Simulation summary

## MnFe2Co8Ni (Cmm2)
PBEsol results
remark: doubtful
formation energy from the elements: 0.02 eV atom⁻¹

## BaCoSeSO$_{8}$ (Cm, monoclinic)
PBEsol results
R at 589 nm: 11.50 %
index of refraction at 589 nm: 2.025
Im(ñ) at 589 nm: 0.041
index of refraction at 193 nm: 1.903
Im(ñ) at 193 nm: 0.394